Computed values

SevenNet-0 (machine-learned potential) predicts that η-MgZn$_{2}$ has a heat of formation of -0.13 eV per atom. When it is measured, the formation enthalpy is -32.7 kJ/mol, or -0.113 eV/atom (MgZn2 type (C14), 298 K).
MACE-MPA-0 (machine-learned potential) predicts that RbFe$_{2}$As$_{2}$ [I4/mmm, tetragonal] has a heat of formation of -0.27 eV per atom.
PET-OMat-S+D3(BJ) (machine-learned potential) predicts that a sheet of tetradymite-type Bi2Te2Se [R-3m] (1 layer) has a heat of formation of -0.23 eV per atom.
RPBE predicts that HfZr$_{2}$N$_{3}$ [P-3m1, trigonal] (remark: doubtful: it includes the strain energy of another functional's geometry) has a heat of formation of -1.57 eV per atom.
PET-OMat-S+D3(BJ) (machine-learned potential) predicts that RbInBr$_{4}$ [P2$_{1}$/c, monoclinic] has a heat of formation of -1.40 eV per atom.
BLYP gives MgAg [R-3m] (remark: doubtful: it includes the strain energy of another functional's geometry) a heat of formation of -0.09 eV per atom. Measurements on MgAg (Pm-3m) find a formation enthalpy of -37 kJ/mol.
revPBE gives Ga$_{3}$P$_{2}$As [Imm2, orthorhombic] (remark: doubtful: it includes the strain energy of another functional's geometry) a heat of formation of -0.39 eV per atom.
PET-OMat-S (machine-learned potential) gives Nb5W3C8 [I4/mmm] a heat of formation of -0.23 eV per atom.
DFT (PBE) gives BaCl2 [Pnma] (remark: doubtful: it includes the strain energy of another functional's geometry) a heat of formation of -2.54 eV per atom. When it is measured, the formation enthalpy is -858.6 kJ/mol.
DFT (PBE) gives NaLaOSe [R3m, rhombohedral] a heat of formation of -2.11 eV per atom.
DFT (PBE) predicts that Sr$_{2}$RuPbO$_{6}$ [C2/m, monoclinic] has a heat of formation of -1.71 eV per atom.
DFT (PBEsol) gives HfZr$_{2}$SnO$_{8}$ [I-4, tetragonal] a heat of formation of -3.06 eV per atom.
SevenNet-0+D3(BJ) (machine-learned potential) gives Sc$_{4}$Ti$_{3}$O$_{12}$ [R-3, rhombohedral] a heat of formation of -3.37 eV per atom.
PBE+D3(BJ) predicts that Sn4S5Se3 [Cm] has a heat of formation of -0.46 eV per atom.
DFT (PBE) gives Hf$_{2}$Zr$_{2}$CN$_{3}$ [R3m, rhombohedral] (remark: doubtful: it includes the strain energy of another functional's geometry) a heat of formation of -1.68 eV per atom.
MACE-MPA-0 (machine-learned potential) predicts that Li$_{16}$Nb$_{2}$N$_{8}$O [R-3, rhombohedral] has a heat of formation of -0.92 eV per atom.
DFT (PBEsol) predicts that CsRbSnI$_{6}$ [F-43m, cubic] has a heat of formation of -1.11 eV per atom.
DFT-LDA predicts that SrSnP [P4/nmm, tetragonal] (remark: doubtful: it includes the strain energy of another functional's geometry) has a heat of formation of -0.84 eV per atom.
DFT (r2SCAN) gives NaBaSrO6Cl [F-43m] (remark: doubtful: it includes the strain energy of another functional's geometry) a heat of formation of -1.38 eV per atom.
MACE-MPA-0 (machine-learned potential) predicts that ordered Sc$_{0.5}$Al$_{0.25}$In$_{0.25}$N [P2/m, monoclinic] has a heat of formation of -1.13 eV per atom.
DFT (PBEsol) predicts that TaSiC$_{2}$ [R3m, rhombohedral] has a heat of formation of 0.11 eV per atom.
DFT-LDA predicts that NaC [I4$_{1}$/acd, tetragonal] (remark: doubtful: it includes the strain energy of another functional's geometry) has a heat of formation of 0.44 eV per atom. Experiment gives it a formation enthalpy of 17.16 kJ/mol for Na2C2 (298 K).
DFT (PBEsol) gives Ga$_{6}$As$_{2}$Sb$_{3}$P [Cm, monoclinic] a heat of formation of -0.18 eV per atom.
SevenNet-0 (machine-learned potential) gives a sheet of NbWTe₃S a heat of formation of -0.50 eV per atom.
DFT (PBEsol) gives TiTaNbAl$_{9}$ [Cm, monoclinic] a heat of formation of -0.39 eV per atom.
PBEsol+D3 gives Ga$_{3}$SeS$_{2}$ [C2/m, monoclinic] (remark: doubtful: it includes the strain energy of another functional's geometry) a heat of formation of -0.67 eV per atom.
rev-vdW-DF2 gives SnPtSSe$_{3}$ [C2/m, monoclinic] a heat of formation of -0.39 eV per atom.
PET-MAD-S 1.6+D3(BJ) (machine-learned potential) gives a two-dimensional (2D) nanosheet of SnPtS$_{4}$ [C2/m, monoclinic] (1 layer) a heat of formation of -0.48 eV per atom.
DFT (PBEsol) predicts that In$_{4}$AlGaP$_{6}$ [P1, triclinic] has a heat of formation of -0.28 eV per atom.
DFT (PBE) predicts that orthorhombic Ti$_{3}$Sn has a heat of formation of -0.30 eV per atom.
SevenNet-0 (machine-learned potential) gives AuSn$_{2}$ [Fm-3m, cubic] a heat of formation of -0.17 eV per atom. In the lab, AuSn2 (ε, Pbca) shows a formation enthalpy of -42.43 kJ/mol (273 K).
PET-OMAD-S (machine-learned potential) gives ordered PbSnSe$_{1.5}$S$_{0.5}$ [I4/mmm, tetragonal] a heat of formation of -0.49 eV per atom.